Simulation summary

* 4H-SiC, W(C), 4H polytype, hexagonal C site, charge state +2, W relaxed off-center, resembling a vacancy-interstitial pair: DFT-PBEsol (remark: from a small supercell, whose images affect the defect strongly) interatomic distance between W and the 3rd through 4th nearest of the carbon atoms neighboring it or its unrelaxed position 2.38 angstrom, W–C stretching force constant for the 3rd to 4th nearest C among the neighbors of W and of its initial site 3.8 eV/Å², length of the 4th to 5th shortest W···Si contacts among Si atoms neighboring W or its site before relaxation 2.46 angstrom, W–Si bond-stretching force constant (4th to 5th closest Si atoms among the neighbours of W and of its original site) 8.8 eV/Å², d(W–Si) for the 6th closest Si atom among the neighbours of W and of its initial site 3.31 angstrom, longitudinal spring constant between tungsten and its 6th nearest silicon atom among the neighbors of its relaxed and initial positions -2.5 eV/Å²